r2SCAN predicts that Sc₈C₃NSe₃ [R3̄m] has an unscreened intraband plasma energy of 2.43 eV, a smallest principal Drude plasma energy ħω_p of 1.70 eV, a lowest plasmon energy ħω_pl of 1.06 eV, a width of the transparency window above the plasmon of 0.00 eV, a fraction of incident sunlight absorbed by an opaque specimen of 66 % and a VLT (10 nm film) of 43 %.
r2SCAN predicts that BaMg₄Ag₄ [I4/m] has an unscreened intraband plasma energy of 5.02 eV, a smallest principal Drude plasma energy ħω_p of 4.53 eV, a lowest plasmon energy ħω_pl of 7.92 eV, a −ε′/ε″ (633 nm) of 1.2, a fraction of incident sunlight absorbed by an opaque specimen of 25 % and a VLT (10 nm film) of 40 %.
r2SCAN gives MnPd4Pt [Cmmm] an unscreened intraband plasma energy of 5.35 eV, a smallest principal Drude plasma energy ħω_p of 5.14 eV, a lowest plasmon energy ħω_pl of 23.38 eV, a −ε′/ε″ (633 nm) of 0.49, a fraction of incident sunlight absorbed by an opaque specimen of 32 % and a VLT (10 nm film) of 21 %.
r2SCAN predicts that Lu₃SnC [Pm3̄m] has an unscreened intraband plasma energy of 3.44 eV, a lowest plasmon energy ħω_pl of 15.19 eV, a fraction of incident sunlight absorbed by an opaque specimen of 56 %, a VLT (10 nm film) of 27 % and a ⟨ε2^inter⟩ (800–2500 nm) of 8.6.
r2SCAN gives CaLa [P3̄m1] an unscreened intraband plasma energy of 2.41 eV, a smallest principal Drude plasma energy ħω_p of 2.16 eV, a lowest plasmon energy ħω_pl of 8.37 eV, a −ε′/ε″ (633 nm) of 0.46, a fraction of incident sunlight absorbed by an opaque specimen of 38 % and a VLT (10 nm film) of 31 %.
r2SCAN gives LaPd2Ga [Pnma] an unscreened intraband plasma energy of 2.80 eV, a smallest principal Drude plasma energy ħω_p of 2.59 eV, a lowest plasmon energy ħω_pl of 11.92 eV, a −ε′/ε″ (633 nm) of 0.03, a fraction of incident sunlight absorbed by an opaque specimen of 44 % and a VLT (10 nm film) of 25 %.
r2SCAN predicts that Ta₄NbMo₃ [Pmmm] has an unscreened intraband plasma energy of 6.92 eV, a smallest principal Drude plasma energy ħω_p of 6.27 eV, a lowest plasmon energy ħω_pl of 14.64 eV, a −ε′/ε″ (633 nm) of 0.18, a fraction of incident sunlight absorbed by an opaque specimen of 33 % and a VLT (10 nm film) of 26 %.
r2SCAN gives Zn₃Al [P4/mmm] an unscreened intraband plasma energy of 11.45 eV, a smallest principal Drude plasma energy ħω_p of 11.12 eV, a lowest plasmon energy ħω_pl of 13.41 eV, a −ε′/ε″ (633 nm) of 2.3, a fraction of incident sunlight absorbed by an opaque specimen of 11 % and a VLT (10 nm film) of 16 %.
r2SCAN gives TiTaPt₂ [P4/mmm] an unscreened intraband plasma energy of 5.82 eV, a smallest principal Drude plasma energy ħω_p of 5.26 eV, a lowest plasmon energy ħω_pl of 13.95 eV, a −ε′/ε″ (633 nm) of 0.41, a fraction of incident sunlight absorbed by an opaque specimen of 37 % and a VLT (10 nm film) of 22 %.
r2SCAN predicts that WAlSi [Fdd2] has an unscreened intraband plasma energy of 3.54 eV, a smallest principal Drude plasma energy ħω_p of 3.19 eV, a lowest plasmon energy ħω_pl of 21.10 eV, a fraction of incident sunlight absorbed by an opaque specimen of 56 %, a VLT (10 nm film) of 22 % and a spectral width of the hyperbolic regime of 0.00 eV.
r2SCAN predicts that Ca₃YSn₁₂ [P4/mmm] has an unscreened intraband plasma energy of 5.09 eV, a lowest plasmon energy ħω_pl of 13.42 eV, a −ε′/ε″ (633 nm) of 1.4, a fraction of incident sunlight absorbed by an opaque specimen of 19 %, a VLT (10 nm film) of 18 % and a spectral width of the hyperbolic regime of 0.00 eV.
r2SCAN predicts that LaPd₂Cu [R3̄m] has an unscreened intraband plasma energy of 4.65 eV, a smallest principal Drude plasma energy ħω_p of 3.56 eV, a lowest plasmon energy ħω_pl of 8.98 eV, a −ε′/ε″ (633 nm) of 0.10, a fraction of incident sunlight absorbed by an opaque specimen of 43 % and a VLT (10 nm film) of 30 %.